Computed values

fluorinated m-HfO2(001) with 7.6 bridging F/nm², F atom (bonded to Cl, and to Hf of the surface) of intact adsorbed ClF3, surface concentration Γ = 0.95 nm⁻²
functional: r²SCAN+rVV10
remark: one of several forms of this termination; the surface is metastable, as it has a lower form; at best metastable, as a reacted form is lower
internuclear distance of the fluorine-chlorine bond: 1.85 Å
F–Hf(surf) bond length: 2.24 Å
z − z(top heavy atom of the adsorbate-free surface): 1.0 Å